Simulation summary

* Sr₃Ni₆Si₂P₄ in Immm: DFT-r2SCAN absorption of a small sphere in water (400 to 700 nm) 28 μm²/μm³, absorption of a small sphere in water (700 to 1350 nm) 7.4 μm²/μm³
* Dy₃Pt₂Ga₉ in Immm: DFT-r2SCAN absorption of a small sphere in water (400 to 700 nm) 12 μm²/μm³, absorption of a small sphere in water (700 to 1350 nm) 4.3 μm²/μm³
* NiPdPt in Cmcm: DFT-r2SCAN absorption of a small sphere in water (400 to 700 nm) 14 μm²/μm³, absorption of a small sphere in water (700 to 1350 nm) 2.9 μm²/μm³
* BaIr2Ga3 in Cmcm: DFT-r2SCAN absorption of a small sphere in water (400 to 700 nm) 22 μm²/μm³, absorption of a small sphere in water (700 to 1350 nm) 6.4 μm²/μm³
* MgGa5O8 in F-43m: DFT-r2SCAN absorption of a small sphere in water (400 to 700 nm) 10 μm²/μm³, absorption of a small sphere in water (700 to 1350 nm) 23 μm²/μm³
* Zr₂CoIr₃Si₄ in P-4m2: DFT-r2SCAN absorption of a small sphere in water (400 to 700 nm) 14 μm²/μm³, absorption of a small sphere in water (700 to 1350 nm) 5.1 μm²/μm³
* Au₄In₃Sn₃ in P3m1: DFT-r2SCAN absorption of a small sphere in water (400 to 700 nm) 10 μm²/μm³, absorption of a small sphere in water (700 to 1350 nm) 2.5 μm²/μm³
* LaSnGe in Cmcm: DFT-r2SCAN absorption of a small sphere in water (400 to 700 nm) 16 μm²/μm³, absorption of a small sphere in water (700 to 1350 nm) 5.6 μm²/μm³
* TbPdIn in P-62m: DFT-r2SCAN absorption of a small sphere in water (400 to 700 nm) 17 μm²/μm³, absorption of a small sphere in water (700 to 1350 nm) 6.5 μm²/μm³
* Y₄Bi₃As in Cmmm: r²SCAN+rVV10 absorption of a small sphere in water (400 to 700 nm) 11 μm²/μm³, absorption of a small sphere in water (700 to 1350 nm) 4.6 μm²/μm³
* Hf6PtZn5 in Immm: DFT-r2SCAN absorption of a small sphere in water (400 to 700 nm) 15 μm²/μm³, absorption of a small sphere in water (700 to 1350 nm) 4.5 μm²/μm³
* AgSnSe in P2₁/c: r²SCAN+rVV10 absorption of a small sphere in water (400 to 700 nm) 11 μm²/μm³, absorption of a small sphere in water (700 to 1350 nm) 5.6 μm²/μm³
* Ag₂AuIn in F-43m: DFT-r2SCAN absorption of a small sphere in water (400 to 700 nm) 23 μm²/μm³, absorption of a small sphere in water (700 to 1350 nm) 1.1 μm²/μm³
* La2Zn15Ga2 in R-3m: DFT-r2SCAN absorption of a small sphere in water (400 to 700 nm) 8.7 μm²/μm³, absorption of a small sphere in water (700 to 1350 nm) 3.2 μm²/μm³
* ScHfAu₂ in P4/mmm: DFT-r2SCAN absorption of a small sphere in water (400 to 700 nm) 25 μm²/μm³, absorption of a small sphere in water (700 to 1350 nm) 8.6 μm²/μm³
* Sc₂MgPd₂ in P4/mbm: DFT-r2SCAN absorption of a small sphere in water (400 to 700 nm) 24 μm²/μm³, absorption of a small sphere in water (700 to 1350 nm) 5.7 μm²/μm³